First-principles data

We ran HSE06-D3(BJ)//r²SCAN+rVV10 on the reaction GeH3CH3(g) → GeH2CH3* + H* (dissociative adsorption) at neighbouring atoms of two dimers in one row (bare Si and bare Si) on adsorbate-free Si(001)-(2×1) (surface supercell of 2.36 nm²) (remark: r2SCAN+rVV10 missed its lab check on barriers; other bonds change too; the product isn't quite the equation's) and found that its E_a,rev is 1.86 eV.
When the reaction O-Hf(NEtMe)3* + HCOOH → O-Hf(NEtMe)2(O2CH)* + HNEtMe (co-reactant's ligand exchange; following O-H* + Hf(NEtMe)4 → O-Hf(NEtMe)3* + HNEtMe; the grafted Hf is bonded to one O and one OH of the surface) on α-cristobalite SiO₂(101) surface with a single-silanol density of 4.9 nm⁻² (surface supercell of 1.63 nm²) is calculated with RPBE//r²SCAN+rVV10 (remark: r2SCAN+rVV10 missed its lab check on barriers; a higher saddle may lie on the way; a lower path may exist; other bonds change too; the saddle may be that of another motion), the backward barrier from the adsorbed products is 1.10 eV.